yttrium gallium tin silicide YGaSnSi in P4/mmm, constrained to the YGaSiGe lattice by DFT-PBEsol => electronic DOS in a window of about ±0.2 eV centered on the Fermi energy 0.451 states/eV per atom
intermetallic MgNi2Al in P63/mmc by DFT-PBEsol => electronic DOS in a window of about ±0.2 eV centered on the Fermi energy 0.576 states/eV per atom, isotropic shear modulus μ (Hill approximation) 53.69 GPa, E_VRH 137.8 GPa, relative energy E_rel (reference: P4/mmm structure) 101.7 meV atom⁻¹, ν_H 0.283, longitudinal sound velocity v_l (polycrystalline) 5.890 km/s
intermetallic La2YAg in I4/mmm by DFT-HSE06 => electronic DOS in a window of about ±0.2 eV centered on the Fermi energy 0.863 states/eV per atom
NbRu2Mg in Fm-3m by DFT (LDA) => electronic DOS in a window of about ±0.2 eV centered on the Fermi energy 0.709 states/eV per atom, average Fermi velocity 4.180 10⁵ m/s
V4RhPt in F-43m by MS-B86bl => electronic DOS in a window of about ±0.2 eV centered on the Fermi energy 0.830 states/eV per atom
Ni3Si in Pm-3m by SCAN => electronic DOS in a window of about ±0.2 eV centered on the Fermi energy 0.532 states/eV per atom, average Fermi velocity 1.585 10⁵ m/s
strontium niobium sulfide SrNbS3 in Pm-3m by DFT-PBEsol => electronic DOS in a window of about ±0.2 eV centered on the Fermi energy 0.277 states/eV per atom
intermetallic MnPd3Ni4 in I4/mmm by DFT-r2SCAN => electronic DOS in a window of about ±0.2 eV centered on the Fermi energy 0.798 states/eV per atom, degree of spin polarisation around E_F -63.11 %, isotropic shear modulus μ (Hill approximation) 80.88 GPa, E_VRH 211.5 GPa, c11 253.6 GPa, c12 150.5 GPa
hafnium tantalum germanide HfTaGe in P4/nmm, at p = 5 GPa by DFT-r2SCAN => electronic DOS in a window of about ±0.2 eV centered on the Fermi energy 0.321 states/eV per atom
intermetallic Cd6Cu in R-3, constrained to the Ag6Cu lattice by AM05 => electronic DOS in a window of about ±0.2 eV centered on the Fermi energy 0.296 states/eV per atom
Ta4Rh in I4/m, +3% biaxial strain in the (001) plane by DFT-PBEsol => electronic DOS in a window of about ±0.2 eV centered on the Fermi energy 0.849 states/eV per atom, strain energy E_s 25.97 meV atom⁻¹, average in-plane stress (tensile positive) 7.426 GPa
niobium cobalt selenide NbCoSe2 in P-4m2, +3.6% biaxial strain in (001), no Poisson relaxation by vdW-DF-cx => electronic DOS in a window of about ±0.2 eV centered on the Fermi energy 0.828 states/eV per atom, average Fermi velocity 1.618 10⁵ m/s, degree of spin polarisation around E_F -2.31 %, maximum local spin moment 0.623 μ_B, strain energy E_s 27.21 meV atom⁻¹, average in-plane stress (tensile positive) 5.233 GPa
intermetallic Pd3Au2In2 in C2/m by DFT-PBEsol => electronic DOS in a window of about ±0.2 eV centered on the Fermi energy 0.309 states/eV per atom
VCoGe2 in P4/nmm, -0.5% biaxial strain in the (001) plane by HISS => electronic DOS in a window of about ±0.2 eV centered on the Fermi energy 0.262 states/eV per atom
barium indium oxide Ba3InO in Pm-3m by DFT-HSE06 => electronic DOS in a window of about ±0.2 eV centered on the Fermi energy 0.809 states/eV per atom
zirconium titanium gallium carbide Zr5TiGa2C2 in Amm2 by AM05 => electronic DOS in a window of about ±0.2 eV centered on the Fermi energy 0.771 states/eV per atom
intermetallic Sc2ZrTiCo4 in P4/mmm by DFT-r2SCAN (remark: doubtful) => electronic DOS in a window of about ±0.2 eV centered on the Fermi energy 0.387 states/eV per atom, degree of spin polarisation around E_F 58.54 %, maximum local spin moment 1.272 μ_B
intermetallic CaFe5 in P6/mmm by PBEsol+SOC => electronic DOS in a window of about ±0.2 eV centered on the Fermi energy 1.109 states/eV per atom, maximum local spin moment 2.398 μ_B, maximum on-site orbital magnetic moment (absolute value) 0.057 μ_B
Nb2Mo5 in C2/m by r²SCAN+rVV10 => electronic DOS in a window of about ±0.2 eV centered on the Fermi energy 0.509 states/eV per atom
C40 vanadium disilicide, (11-20)-plane biaxial strain: -0.5% by DFT (LDA) => electronic DOS in a window of about ±0.2 eV centered on the Fermi energy 0.578 states/eV per atom
intermetallic Y3In5 in Cmmm by r²SCAN+SOC => electronic DOS in a window of about ±0.2 eV centered on the Fermi energy 0.458 states/eV per atom
NbSn2S3Te2Se in Cm by MS0 (remark: doubtful) => electronic DOS in a window of about ±0.2 eV centered on the Fermi energy 0.347 states/eV per atom
lanthanum tantalum carbide La2Ta2C3 in C2/m by DFT-PBEsol => electronic DOS in a window of about ±0.2 eV centered on the Fermi energy 0.688 states/eV per atom
cadmium tungsten niobium nitride Cd2WNbN4 in P-6m2, at p = 10 GPa by DFT-PBEsol => electronic DOS in a window of about ±0.2 eV centered on the Fermi energy 0.338 states/eV per atom